Formula & Space group & Case & Theory & Result \\
\hline
CaNiH3 & R-3m & Cd substituting for Ca, 1 in 7 & PBEsol & ΔE_sub 2.88 eV \\
Al3InGa2Se4S2 & Cm & - & PBE+D3(BJ) & V/N 24.3 Å³ per atom \\
KO4Cl & - & (001) film, about 7 Å thick, with Se for the outermost O & HSE06@PBE & computed smallest direct gap 2.362 eV \\
AlIn3P2As2 & Fmm2 & - & r2SCAN & electron effective mass m* 0.09 m0 \\